DFT results

Sc2O2Se (space group I4/mmm) was studied in rev-vdW-DF2, where its electron effective mass equals 3.24 electron masses.